{"compound": "VH2Cl6", "space_group": "C2", "method": "r²SCAN+U+rVV10", "valence band effective density of states N_v at 300 K [cm⁻³]": 3.8e+20, "valence-band separation E_v1 − E_v2 within the VBM spin channel [eV]": 0.00, "E_VBM − E_VBM(opposite spin) [eV]": 1.64}
{"compound": "Y2CuGe4O12", "space_group": "P-1", "method": "r2SCAN", "valence band effective density of states N_v at 300 K [cm⁻³]": 2.1e+20, "valence-band separation E_v1 − E_v2 within the VBM spin channel [eV]": 0.44, "E_VBM − E_VBM(opposite spin) [eV]": 0.20}
{"compound": "TlPuGeO5", "space_group": "P-1", "method": "r2SCAN", "valence band effective density of states N_v at 300 K [cm⁻³]": 6e+20, "valence-band separation E_v1 − E_v2 within the VBM spin channel [eV]": 0.03, "E_VBM − E_VBM(opposite spin) [eV]": 0.18}
{"compound": "RuAs3O9", "space_group": "P-1", "method": "r2SCAN", "valence band effective density of states N_v at 300 K [cm⁻³]": 4.5e+20, "valence-band separation E_v1 − E_v2 within the VBM spin channel [eV]": 0.26, "E_VBM − E_VBM(opposite spin) [eV]": 0.04}
{"compound": "Ca2TiVO6", "space_group": "P21/c", "method": "r²SCAN+U", "valence band effective density of states N_v at 300 K [cm⁻³]": 3.8e+20, "valence-band separation E_v1 − E_v2 within the VBM spin channel [eV]": 0.00, "E_VBM − E_VBM(opposite spin) [eV]": 1.56}
{"compound": "Tl2Bi2NpS6", "space_group": "C2/m", "method": "r²SCAN+rVV10", "valence band effective density of states N_v at 300 K [cm⁻³]": 6.4e+19, "valence-band separation E_v1 − E_v2 within the VBM spin channel [eV]": 0.10, "E_VBM − E_VBM(opposite spin) [eV]": 0.32}
{"compound": "HgFePuO6", "space_group": "P-31c", "method": "r²SCAN+U", "valence band effective density of states N_v at 300 K [cm⁻³]": 1e+21, "valence-band separation E_v1 − E_v2 within the VBM spin channel [eV]": 0.00, "E_VBM − E_VBM(opposite spin) [eV]": 0.13}
{"compound": "KVPS5", "space_group": "C2/m", "method": "r²SCAN+rVV10", "valence band effective density of states N_v at 300 K [cm⁻³]": 7.9e+19, "valence-band separation E_v1 − E_v2 within the VBM spin channel [eV]": 0.63, "E_VBM − E_VBM(opposite spin) [eV]": 0.92}